Simulation summary

VMoSi [P-62m] / MACE-MPA-0 (machine-learned potential) / VRH shear modulus G: 77.03 GPa / Hill-averaged Young's modulus: 204.0 GPa / elastic constant C11: 323.9 GPa / elastic constant C12: 175.3 GPa / elastic constant C13: 117.0 GPa / elastic constant C33: 287.4 GPa
Ru2Y5O12 [C2/m, No. 12], Rh_Ru center, 1 out of 4 / AM05 / M_tot per cell: 7 μ_B / largest on-site spin moment: 1.714 μ_B
TaEuO4 [C2/c, No. 15], F_O center (3-fold site), 1 out of 16 / SevenNet-l3i5 (machine-learned potential) / substitution energy: -2.49 eV
Pd3Ta(100) slab [Pmmn, No. 59], 4.5 Å thick film / HISS / calculated Eg: 0.00 eV
beta-WSi2, Sb_Si center, 1 out of 18 / WC / calculated energy gap between occupied and unoccupied states: 0.000 eV
InLaOSe2(100) slab [P4/nmm, No. 129], 8.2 Å thick film / r²SCAN / conduction band minimum below the vacuum level: 3.06 eV
Al4Ga3MgSr2 [C222, No. 21], Ba_Sr center, 1 out of 6 / r²SCAN / substitution energy: 0.04 eV
Cr3Si-type RhNb3, Pd_Nb center, 1 out of 24 / r²SCAN-L / average DOS within approximately ±0.4 eV of the Fermi level: 0.914 states/eV per atom
MnSe [R-3m, No. 166], V_Se[0] center (site 1 of 2), 24-atom host supercell, Se-rich regime / PBEsol (remark: not the ground state) / ΔEf: 2.85 eV
In5N2P2Sb(100) slab [I-4m2, No. 119], 3.9 Å thick film / PBEsol / surface energy γ: 0.47 J/m2
Ga5AlSi6P6 [Cm, No. 8] / PBEsol / empirically estimated Vickers hardness: 8.216 GPa / longitudinal wave velocity of the polycrystalline aggregate: 6.898 km/s / transverse wave speed cT in a polycrystalline solid: 4.031 km/s / θD from elastic constants: 489.4 K
Zn2Ni6N [Fm-3m, No. 225] / PET-OMat-S (machine-learned potential) / bulk modulus K: 176 GPa
CaSr3Se4 [Pm-3m, No. 221], Ba_Sr center, 1 out of 12 / PBEsol / substitution energy: 0.29 eV
NaTePO5 [P-1, No. 2], S_O center (site 5 of 5), 1 out of 20 / PBEsol / substitution energy: 3.41 eV
BiTi2Hf2Sb(100) slab [I4mm, No. 107], 4.0 Å thick film / r²SCAN+SOC (remark: doubtful: it includes the strain energy of another functional's geometry) / surface energy γ: 1.54 J/m2
PtHf2Se4S2 [Cm, No. 8] / PET-OMat-S+D3(BJ) (machine-learned potential) / E_form: -1.08 eV per atom